Compound & Case & Method & Remark & Result \\
\hline
O2 on the Al/Rh-terminated (110) surface of RhAl & - & r2SCAN+rVV10//rev-vdW-DF2 & the same calculation in rev-vdW-DF2 missed its lab check on binding energies; some starts fell apart, so it may be short-lived & G_ads (harmonic), 10 Pa, 200 °C -0.14 eV; G_ads (harmonic), 10 Pa, 300 °C 0.11 eV; G_ads (harmonic), 10 Pa, 400 °C 0.36 eV \\
GaN (gallium(III) nitride) & vacancy-H pair (V_N–H_i), charge +2, C3v symmetry & RPBE at r2SCAN's lattice & the H fills the vacancy & ⟨d(H–Ga)⟩ (defect H, 3 neighbors, 72-site cell, 1 k-point) 2.082 Å \\